We ran transition-state theory on r2SCAN+rVV10 on methoxo(methyl)bis(methylcyclopentadienyl)hafnium adsorbed on a full inhibitor layer of (dimethylamino)trimethylsilane (bound by SiMe3(NMe2) + H* → SiC3H9* + C2H7N; 2.8 per nm²), less one molecule per cell, on amorphous SiO2 surface with an OH density of 4.1 nm⁻² (1.45 nm² supercell) (remark: not checked against measurements; one patch of a glass that a learned potential made; the slab has a lower form; with estimated vibrations) and found that its activation energy for molecular desorption from the Arrhenius equation at 250 °C is 0.88 eV, its log10(A_des / s⁻¹) for molecular desorption at 250 °C is 18.8, its log10(k_des/s⁻¹) for molecular desorption at 150 °C is 8.2, its log10(k_des/s⁻¹) for molecular desorption at 250 °C is 10.3 and its log10(k_des/s⁻¹) for molecular desorption at 350 °C is 11.6.